Relaxed structures from a DFT study of N on O's site near the interface of SiO2 on the polar faces of GaN

They can include metastable forms and reference structures, such as a clean host or a free molecule. Learned potentials proposed many of the starting structures, and made any amorphous part.

A periodic cell (Ga158H12N151O145Si66, charge -1), relaxed in HSE06:
532
Lattice="11.0371 11.4701 0 -11.9201 11.4701 0 0.483 -0.349 25.1699" pbc="T T T"
N -9.172 8.859 0.446
N 2.308 8.86 0.43
N -3.014 7.215 0.498
N -3.464 18.685 0.516
N -6.888 11.121 0.621
N 4.591 11.124 0.616
N -2.096 4.197 0.7
N 3.221 5.738 0.72
N 0.122 6.492 0.72
N -6.066 8.016 0.694
N 5.409 8.014 0.696
N -2.542 15.662 0.703
N 5.808 16.359 0.742
N 2.781 17.212 0.718
N -0.323 17.959 0.718
N -0.767 9.574 0.824
N 1.452 11.944 0.83
N 0.565 14.947 0.85
N -5.675 16.354 0.751
N -1.211 21.043 0.828
N -1.168 1.201 0.91
N 1.006 3.478 0.858
N -3.762 10.356 0.853
N 7.716 10.362 0.854
N -10.034 11.938 0.856
N -1.611 12.668 0.911
N -4.728 13.4 0.911
N 6.753 13.406 0.9
N -7.818 14.196 0.981
N 3.666 14.199 0.958
Ga -7.405 9.353 1.23
Ga 4.069 9.354 1.22
Ga -3.465 5.444 1.263
Ga 1.882 7.074 1.268
Ga -1.223 7.746 1.256
Ga -4.278 8.549 1.328
Ga 7.194 8.555 1.331
Ga -10.451 10.097 1.326
Ga 1.033 10.1 1.306
Ga -3.911 16.91 1.268
Ga 1.438 18.541 1.27
Ga -1.666 19.215 1.256
Ga -2.504 2.446 1.438
Ga 2.757 4.002 1.449
Ga -0.357 4.751 1.372
Ga 4.993 6.204 1.376
Ga -5.165 11.588 1.4
Ga 6.315 11.596 1.395
Ga -8.209 12.358 1.372
Ga 3.273 12.364 1.357
Ga -2.949 13.91 1.443
Ga 2.319 15.472 1.435
Ga -0.8 16.218 1.364
Ga 4.555 17.677 1.373
Ga 0.56 1.712 1.508
Ga -2.026 10.896 1.495
Ga 9.453 10.899 1.494
Ga 0.121 13.179 1.495
Ga -6.048 14.66 1.534
Ga 5.433 14.666 1.522
N 1.889 7.049 3.25
N -1.235 7.777 3.243
N -7.396 9.319 3.226
N 4.078 9.319 3.212
N 1.448 18.52 3.249
N -1.677 19.247 3.237
N -0.341 4.725 3.328
N -3.426 5.498 3.255
N 4.972 6.252 3.311
N -4.296 8.536 3.279
N 7.177 8.537 3.277
N 1.014 10.074 3.271
N 6.299 11.599 3.348
N -8.256 12.36 3.346
N 3.223 12.367 3.327
N -0.783 16.196 3.318
N -3.874 16.963 3.252
N 4.536 17.729 3.312
N 0.572 21.544 3.284
N 0.573 1.68 3.422
N 2.752 3.978 3.379
N -2.07 10.846 3.416
N 9.409 10.849 3.412
N -5.179 11.59 3.355
N 0.132 13.15 3.414
N -2.98 13.908 3.391
N 8.504 13.915 3.382
N -6.066 14.661 3.445
N 5.416 14.668 3.433
N 2.316 15.452 3.366
Ga 0.111 6.523 3.91
Ga -2.979 7.261 3.941
Ga 5.396 8.047 3.913
Ga -6.073 8.051 3.927
Ga -9.142 8.818 3.937
Ga 2.337 8.818 3.931
Ga -0.744 9.542 3.945
Ga 4.528 11.08 3.949
Ga 2.766 17.244 3.949
Ga -0.331 17.995 3.904
Ga -3.421 18.728 3.926
Ga -1.188 21.012 3.944
Ga -1.201 1.174 4.025
Ga 0.986 3.47 4.016
Ga -2.113 4.24 3.975
Ga -5.171 5.002 3.98
Ga 3.203 5.769 3.957
Ga -3.851 10.314 3.975
Ga 7.626 10.318 3.965
Ga -6.948 11.08 3.971
Ga -10.026 11.85 3.985
Ga 1.459 11.849 3.964
Ga -1.641 12.641 4.023
Ga -4.741 13.371 4.016
Ga 6.746 13.383 4.007
Ga -7.851 14.15 4.014
Ga 3.634 14.154 4.001
Ga 0.549 14.947 3.995
Ga -2.555 15.711 3.962
Ga -5.618 16.467 3.983
N 0.977 3.443 5.945
N -2.121 4.23 5.925
N 3.209 5.75 5.9
N 0.113 6.513 5.879
N -2.984 7.269 5.901
N -6.066 8.047 5.896
N 5.395 8.036 5.875
N 2.334 8.82 5.892
N -0.744 9.549 5.896
N -3.856 10.316 5.928
N 7.615 10.318 5.913
N -6.952 11.085 5.93
N 4.516 11.082 5.902
N -10.053 11.848 5.936
N 1.437 11.846 5.914
N -4.763 13.379 5.948
N 6.731 13.398 5.936
N 3.625 14.159 5.947
N 0.543 14.928 5.923
N -2.562 15.705 5.908
N -5.635 16.465 5.926
N 5.852 16.473 5.923
N 2.775 17.23 5.892
N -0.328 17.986 5.871
N -3.424 18.73 5.876
N 1.892 20.294 5.895
N -1.188 21.018 5.886
N -1.648 12.626 5.967
N 9.829 12.626 5.959
N -7.862 14.155 5.96
Ga -0.345 4.721 6.543
Ga 1.891 7.028 6.51
Ga -1.219 7.782 6.543
Ga 7.165 8.522 6.522
Ga -2.076 10.81 6.546
Ga 9.405 10.817 6.536
Ga 6.283 11.61 6.524
Ga -2.996 13.915 6.537
Ga -0.787 16.198 6.528
Ga 1.448 18.502 6.505
Ga -1.666 19.257 6.532
Ga 0.554 1.656 6.613
Ga 2.727 3.982 6.573
Ga -3.435 5.499 6.597
Ga 4.964 6.263 6.578
Ga -4.303 8.538 6.572
Ga -7.385 9.304 6.577
Ga 4.099 9.305 6.568
Ga 1.001 10.075 6.572
Ga -5.181 11.591 6.571
Ga -8.294 12.355 6.568
Ga 3.194 12.359 6.552
Ga 0.138 13.139 6.562
Ga 8.5 13.9 6.571
Ga -6.082 14.679 6.561
Ga 5.407 14.687 6.553
Ga 2.297 15.46 6.554
Ga -3.883 16.968 6.583
Ga 4.53 17.737 6.574
Ga 0.548 21.542 6.587
N 1.912 7.03 8.435
N 1.467 18.502 8.428
N 2.687 3.99 8.51
N -0.354 4.7 8.478
N 4.964 6.256 8.541
N -1.228 7.785 8.496
N -4.295 8.543 8.534
N 7.164 8.504 8.456
N -7.375 9.303 8.548
N 4.115 9.306 8.546
N 1 10.082 8.544
N -2.058 10.794 8.495
N 9.409 10.786 8.464
N -5.175 11.593 8.524
N 6.264 11.638 8.452
N -8.308 12.355 8.514
N 3.179 12.365 8.502
N 0.145 13.13 8.515
N -3.018 13.909 8.461
N 8.495 13.881 8.502
N -6.102 14.683 8.505
N 5.388 14.699 8.494
N 2.261 15.471 8.492
N -0.799 16.174 8.468
N -3.911 16.953 8.537
N 4.532 17.734 8.534
N -1.678 19.257 8.476
N 0.541 1.635 8.572
N -3.457 5.493 8.555
N 0.537 21.544 8.553
Ga 0.144 6.498 9.009
Ga 7.604 10.322 9.006
Ga -1.67 12.63 9.009
Ga -0.309 17.985 8.999
Ga -2.118 4.196 9.142
Ga 2.319 8.782 9.132
Ga -6.957 11.12 9.123
Ga 4.529 11.128 9.116
Ga -4.777 13.406 9.129
Ga 6.717 13.419 9.122
Ga -7.898 14.181 9.071
Ga 3.598 14.191 9.057
Ga -2.568 15.68 9.124
Ga 1.858 20.256 9.14
Ga 0.939 3.427 9.218
Ga 3.193 5.752 9.191
Ga -2.981 7.267 9.204
Ga -6.036 8.018 9.204
Ga 5.456 8.012 9.204
Ga -0.741 9.529 9.211
Ga -3.821 10.327 9.166
Ga 1.446 11.858 9.218
Ga 9.782 12.554 9.173
Ga 0.517 14.923 9.18
Ga -5.675 16.439 9.243
Ga 5.812 16.447 9.244
Ga 2.755 17.234 9.174
Ga -3.431 18.736 9.168
Ga -1.22 21.006 9.234
Ga -10.056 11.847 9.251
N 7.536 10.328 10.848
N 0.209 6.498 10.873
N -1.706 12.64 10.884
N 3.535 14.224 10.941
N -0.246 17.98 10.86
N -7.958 14.208 10.956
N -2.135 4.183 11.065
N 3.211 5.747 11.12
N 2.358 8.789 11.073
N -3.751 10.358 11.113
N -6.962 11.134 11.108
N 4.498 11.147 11.124
N 9.715 12.445 11.084
N -4.814 13.415 11.071
N 6.686 13.45 11.057
N -2.585 15.663 11.062
N 2.767 17.227 11.097
N -3.436 18.708 11.121
N 1.894 20.261 11.083
N 0.858 3.394 11.21
N -2.983 7.261 11.18
N 5.474 8.035 11.242
N -6.015 8.05 11.218
N 0.437 14.892 11.199
N -0.688 9.476 11.261
N -10.021 11.852 11.262
N 1.466 11.876 11.264
N -5.722 16.407 11.255
N 5.766 16.423 11.253
N -1.188 20.931 11.258
Ga -7.39 9.325 11.463
Ga 4.114 9.324 11.455
Ga -0.398 4.815 11.619
Ga 6.347 11.623 11.601
Ga -3.019 13.875 11.649
Ga -0.839 16.307 11.59
Ga -1.14 7.578 11.671
Ga -1.95 10.896 11.671
Ga -5.141 11.621 11.689
Ga -8.228 12.485 11.69
Ga 3.278 12.518 11.719
Ga -0.027 13.039 11.686
Ga 8.488 13.842 11.723
Ga -6.225 14.574 11.735
Ga 5.275 14.58 11.72
Ga -1.613 19.057 11.68
Ga 0.389 1.532 11.843
Ga 2.671 3.969 11.794
Ga -3.461 5.423 11.78
Ga 1.878 6.99 11.78
Ga 7.294 8.658 11.838
Ga 9.215 10.602 11.846
Ga 2.258 15.461 11.782
Ga -3.919 16.919 11.761
Ga 1.421 18.463 11.771
Ga -4.227 8.611 11.886
Ga 1.106 10.034 11.915
Ga 4.461 17.732 11.942
Ga 0.594 21.503 11.912
Ga 4.907 6.26 11.965
O -1.306 17.511 13.044
O -0.854 6.07 13.065
O -0.96 11.806 13.17
O -7.02 13.588 13.23
O 4.436 13.576 13.216
H 2.679 3.932 13.326
H 1.669 6.998 13.299
N 8.224 9.517 13.272
H 2.256 15.371 13.312
H 1.214 18.394 13.286
O -5.269 11.358 13.44
O 6.554 11.698 13.366
O -2.962 13.483 13.418
O -0.04 0.874 13.509
O -2.217 2.366 13.497
O -3.281 5.337 13.573
O -9.986 9.778 13.646
O 1.647 9.876 13.639
O -3.743 16.811 13.561
O -4.112 8.975 13.674
O 4.875 6.464 13.797
O 4.359 17.86 13.764
Si -2.089 12.415 14.237
Si -2.319 17.066 14.244
Si -1.889 5.689 14.273
Si 7.472 10.706 14.255
Si -4.412 10.398 14.393
Si 9.677 12.777 14.368
O -2.974 11.141 14.729
Si -6.968 13.943 14.83
Si 4.569 13.925 14.819
O -8.316 8.089 14.879
Si -9.096 9.504 14.937
Si 2.506 9.554 14.949
O 8.746 11.537 14.853
O 5.666 15.136 14.91
O 3.199 8.099 14.952
O -7.936 10.648 14.999
O 3.748 10.607 14.964
O -5.872 15.155 14.951
O -1.77 15.737 14.962
Si 4.017 6.724 15.141
Si 3.491 18.158 15.089
O -1.325 4.519 15.198
O -1.94 7.014 15.212
O 2.924 5.535 15.325
O -8.43 14.419 15.342
O 2.389 16.962 15.284
O -2.272 18.307 15.283
O -1.326 13.165 15.448
O 3.124 14.402 15.381
O 6.38 10.343 15.457
O 0.564 14.966 15.647
O -0.86 1.977 15.748
O -5.366 10.295 15.712
O -6.515 12.703 15.75
O 5.082 12.692 15.715
O 1.005 3.776 15.869
Si 4.995 11.08 15.894
Si -1.006 14.687 15.915
Si 2.067 15.509 15.911
Si 2.567 4.112 15.984
O -4.113 5.903 16.033
Si -6.74 11.113 15.989
O -4.497 17.331 16.074
Si -0.551 3.49 16.156
Si -5.114 15.814 16.219
Si 6.37 15.833 16.193
O 1.606 9.677 16.279
O 1.088 21.009 16.298
Si -2.979 7.021 16.437
O -6.696 6.817 16.503
Si -3.346 18.439 16.467
O 4.862 6.828 16.568
O 8.229 8.54 16.699
O -3.299 8.589 16.731
O -3.989 14.783 16.735
O -0.935 9.875 16.818
O 7.506 14.857 16.785
O -1.399 21.369 16.915
O 5.203 15.97 17.317
O 4.587 10.762 17.439
O -6.229 15.965 17.385
Si 0.542 9.612 17.468
Si -2.4 9.702 17.5
Si 9.038 9.683 17.532
O -7.204 10.838 17.514
O -1.532 14.83 17.46
O 2.138 15.658 17.495
Si 0.079 21.063 17.526
O 2.83 4.184 17.552
O -1.108 3.62 17.69
O -3.286 11.039 17.698
O 8.127 11.006 17.744
O -2.377 6.493 17.848
Si 4.835 17.468 17.831
Si 5.34 5.997 17.9
O -2.73 17.966 17.886
Si -3.053 14.704 18.061
Si -2.648 3.319 18.151
O 0.588 8.167 18.227
O 0.111 19.642 18.33
O -10.5 10.791 18.537
O 0.925 10.792 18.524
O -4.889 6.532 18.667
O 6.68 6.494 18.714
O -3.306 13.336 18.863
O 8.195 13.363 18.873
Si 2.337 16.368 18.908
O 3.623 17.355 18.885
Si 2.85 4.923 18.962
O 4.148 5.903 18.987
O -1.996 9.275 19.016
Si -6.982 11.313 19.042
Si 4.562 11.287 18.974
Si -3.848 11.827 19.012
Si -3.367 6.057 19.061
O 9.385 9.224 19.053
Si 7.64 11.858 19.051
O -3.499 15.872 19.103
Si -3.715 17.479 19.078
O -3.203 4.448 19.186
O 1.533 5.833 19.206
O -5.435 11.747 19.165
O 3.599 12.59 19.159
O 6.055 11.821 19.264
O -7.851 12.658 19.31
O 1.052 17.281 19.278
Si 1.023 7.33 19.552
Si 0.589 18.791 19.627
O 4.093 10.048 19.948
O 2.591 15.127 19.889
O 2.976 3.697 19.989
O -7.389 10.065 20.023
Si 0.82 11.37 20.036
Si -10.657 11.356 20.052
O 1.698 1.435 20.244
O 2.274 8.11 20.203
O 1.28 12.911 20.197
Si 2.781 13.559 20.187
Si -8.742 13.6 20.291
O 1.863 19.559 20.252
O -2.886 6.751 20.429
Si 9.49 10.138 20.39
Si -1.962 10.167 20.373
O -3.252 11.128 20.354
O 8.244 11.156 20.389
O 10.775 11.106 20.491
O -0.702 11.164 20.515
O -3.259 18.123 20.476
O -0.233 7.166 20.591
O -0.64 18.641 20.693
Si 2.929 9.411 20.904
Si -8.555 9.407 20.954
O 1.78 10.539 21.027
O -9.716 10.524 21.062
Si -1.679 7.419 21.273
Si -2.105 18.87 21.326
O -1.915 9.009 21.484
O -2.388 20.456 21.508
O 3.611 13.62 21.568
O -7.948 13.673 21.692
O 3.269 8.927 22.427
O -6.556 11.52 22.36
O 4.907 11.484 22.364
O -8.21 8.948 22.482
O -1.815 6.781 22.786
Si 4.409 12.943 22.776
Si -7.083 12.952 22.826
O -2.24 18.25 22.843
O -5.739 8.963 23.428
O 5.731 8.959 23.431
O 4.939 4.498 23.503
O -0.419 4.622 23.544
O 1.16 7.649 23.499
O 5.614 13.715 23.545
O 4.49 15.953 23.506
O -0.855 16.071 23.549
O 0.714 19.114 23.515
O -1.674 2.249 23.614
O -3.106 4.426 23.636
O 2.341 5.041 23.564
O -5.879 13.72 23.598
O -2.132 13.711 23.619
O -3.55 15.893 23.641
O 1.9 16.513 23.563
O 1.126 1.182 23.744
O -4.494 6.573 23.651
O 6.982 6.57 23.66
O 0.671 12.646 23.73
O 4.276 6.92 23.812
O -3.152 8.644 23.822
O 8.315 8.644 23.838
Si 2.328 8.703 23.753
Ga -5.874 10.701 23.802
O -1.57 10.657 23.849
Ga 5.607 10.697 23.807
O 9.908 10.661 23.847
O -4.131 11.227 23.828
O 7.348 11.228 23.825
O 3.844 18.386 23.809
Si 1.87 20.174 23.789
Ga 0.783 5.906 23.931
Si -2.938 7.058 23.922
O -9.824 10.199 23.883
O 1.698 10.208 23.851
O 3.24 12.561 23.906
Ga 0.337 17.369 23.93
Si -3.386 18.531 23.949
Si -1.677 3.784 24.048
O -8.218 12.503 23.962
Ga -5.309 15.481 23.975
Ga 6.171 15.474 23.957
Ga -0.62 0.901 24.109
Si 3.786 5.387 24.095
Si -5.732 7.56 24.096
Si 5.741 7.557 24.099
Ga -1.069 12.368 24.108
Si -2.123 15.247 24.051
Si 3.346 16.858 24.093
Si 1.884 11.761 24.239
Si -3.034 10.17 24.257
Si 8.445 10.174 24.259
Si -9.603 11.747 24.27
H 1.501 3.074 25.007
H -0.346 9.346 24.98
H 7.207 13.018 25.046
H 1.059 14.545 24.998
H -0.779 20.817 24.984
H -4.279 13.016 25.057
H -7.257 13.863 25.137
H 4.218 13.864 25.114
